First-principles data

* amorphous-phase InGaZnO4, O atom (bonded to 2 Ga and 1 Zn; 2.94 Å from the defect) at interstitial H (charge +1; as a hydroxyl; nearest metals In at 2.4 Å, In at 2.6 Å, Ga at 2.9 Å, In at 3.0 Å and Ga at 3.1 Å): r2SCAN meta-GGA (remark: such values missed their lab check; a learned potential made the glass) C_Q (e²qQ/h) of ¹⁷O 5.91 MHz, asymmetry parameter of the nuclear quadrupole interaction 0.06